First-principles data

r²SCAN+rVV10 on rev-vdW-DF2 geometries gives an ordered monolayer of the thiol C11H25NS (R-SH → RS* + ½ H2, R = 11-aminoundecyl) on pristine Cu(111) (5.21 molecules/nm², 2 per cell) (remark: not checked against measurements; without the metal adatoms that real thiolates bind) a grafting energy per molecule from the vapour onto the ungrafted surface (favourable when negative) of -2.34 eV.

optB88-vdW on rev-vdW-DF2 geometries predicts that an ordered monolayer of the thiol C6H5F9S (R-SH → RS* + H*, R = 1H,1H,2H,2H-perfluorohexyl, H* on a surface anion) on clean (0001) facet of α-phase Al2O3 (3.41 molecules/nm², 2 per cell) (remark: not checked against measurements) has a grafting energy per molecule from the vapour onto the ungrafted surface (favourable when negative) of -2.34 eV.

rev-vdW-DF2 gives an ordered monolayer of the silanetriol C6H8O3Si (O-H* + R-Si(OH)3 → O-Si(OH)2R* + H2O, R = phenyl) on (101)-oriented α-cristobalite SiO2 with 4.9 × 10¹⁴ single ≡Si-OH groups per cm² (2.45 molecules/nm², 1 per cell) (remark: not checked against measurements; the silanes aren't cross-linked) a grafting energy per molecule from the vapour onto the ungrafted surface (favourable when negative) of -1.09 eV and an area-normalized reaction energy with respect to the uncoated substrate and the vapor (negative values favorable) of -2.7 eV/nm².

BEEF-vdW on rev-vdW-DF2 geometries predicts that an ordered monolayer of the amine C8H19N (R-NH2 → RNH2*, R = octyl) on pristine Co(0001) (4.76 molecules/nm², 1 per cell) (remark: not checked against measurements) has a grafting energy per molecule from the vapour onto the ungrafted surface (favourable when negative) of -0.86 eV and a work function of the bare surface of 5.14 eV.

BEEF-vdW on rev-vdW-DF2 geometries predicts that an ordered monolayer of the thiol C11H24S (R-SH → RS* + H*, R = undecyl, H* on a surface anion) on unmodified HfO2(-111) in the monoclinic phase (2.29 molecules/nm², 1 per cell) (remark: not checked against measurements) has a grafting energy per molecule from the vapour onto the ungrafted surface (favourable when negative) of -1.77 eV.

r²SCAN+rVV10 on rev-vdW-DF2 geometries gives an ordered monolayer of the carboxylic acid C9H18O2 (R-COOH → RCOO* + ½ H2, R = octyl) on pristine Mo(110) (4.77 molecules/nm², 1 per cell) (remark: not checked against measurements; a carboxylate has bent over, and binds through its carbon too) a grafting energy per molecule from the vapour onto the ungrafted surface (favourable when negative) of -3.06 eV.

BEEF-vdW on rev-vdW-DF2 geometries predicts that an ordered monolayer of the phosphonic acid C4H11O3P (R-PO(OH)2 → RPO3H* + ½ H2, R = butyl) on bare W(110) (4.04 molecules per nm², 2 per cell) (remark: not checked against measurements) has a grafting energy per molecule from the vapour onto the ungrafted surface (favourable when negative) of -2.41 eV and a work function of the bare surface of 5.07 eV.

r²SCAN+rVV10 on rev-vdW-DF2 geometries gives an ordered monolayer of the carboxylic acid C19H38O2 (R-COOH → RCOO* + H*, R = octadecyl, H* on a surface anion) on unmodified ZrO2(-111) in the monoclinic phase (2.25 molecules/nm², 1 per cell) (remark: not checked against measurements) a grafting energy per molecule from the vapour onto the ungrafted surface (favourable when negative) of -4.00 eV.

rev-vdW-DF2 gives an ordered monolayer of the alkyne C14H26 (R-C≡CH → RCC* + ½ H2, R = dodecyl) on bare TiN(100) (3.74 molecules per nm², 1 per cell) (remark: not checked against measurements) a grafting energy per molecule from the vapour onto the ungrafted surface (favourable when negative) of -1.24 eV, an area-normalized reaction energy with respect to the uncoated substrate and the vapor (negative values favorable) of -4.6 eV/nm² and a work function of the bare surface of 3.20 eV.

BEEF-vdW on rev-vdW-DF2 geometries predicts that an ordered monolayer of the phosphonic acid C8H19O3P (R-PO(OH)2 → RPO3H* + H*, R = octyl, H* on a surface anion) on clean TiO2 anatase (101) (2.58 molecules/nm², 1 per cell) (remark: not checked against measurements) has a grafting energy per molecule from the vapour onto the ungrafted surface (favourable when negative) of -2.17 eV.

optB88-vdW on rev-vdW-DF2 geometries gives an ordered monolayer of the phosphonic acid C6H7O3P (R-PO(OH)2 → RPO3H* + H*, R = phenyl, H* on a surface anion) on pristine Cu2O(111) (3.23 molecules/nm², 1 per cell) (remark: not checked against measurements; a non-stoichiometric surface may be more stable; includes a rearrangement of the surface) a grafting energy per molecule from the vapour onto the ungrafted surface (favourable when negative) of -2.73 eV.

r²SCAN+rVV10 on rev-vdW-DF2 geometries predicts that an ordered monolayer of the phosphonic acid C4H11O3P (R-PO(OH)2 → RPO3* + H2, R = butyl) on bare Ru(0001) (3.97 molecules per nm², 1 per cell) (remark: not checked against measurements) has a grafting energy per molecule from the vapour onto the ungrafted surface (favourable when negative) of -2.46 eV and a work function of the bare surface of 5.17 eV.

rev-vdW-DF2 predicts that an ordered monolayer of the phosphonic acid C12H11O3P (R-PO(OH)2 → RPO3H* + H*, R = biphenyl-4-yl, H* on a surface anion) on bare monoclinic WO3(001) (3.69 molecules per nm², 2 per cell) (remark: not checked against measurements; protons moved, so the layer isn't quite the equation's product) has a grafting energy per molecule from the vapour onto the ungrafted surface (favourable when negative) of -2.59 eV and an area-normalized reaction energy with respect to the uncoated substrate and the vapor (negative values favorable) of -9.5 eV/nm².